Computed values

crystal	symmetry	case	theory	remark	result
trigonal WTa₂(101̄0)	P3̄m1	slab thickness = 7.9 Å	PET-OMat-S (machine-learned potential)	-	E_surf 2.87 J m-2
Ti2VPd8	C2/m	-	DFT-PBEsol	-	average volume per atom 14.5 Å^3/atom
tetragonal Pd₂Nb₅	I4/mmm	neutral hydrogen interstitial defect, calculated in a cell of 35 atoms	HSEsol	-	electronic density of states near the Fermi level (within about 0.4 eV) 0.671 states/eV per atom
monoclinic Co₇Ge₃(110)	C2/m	slab thickness = 14.3 Å	DFT-HSE06	doubtful	electron work function 4.32 eV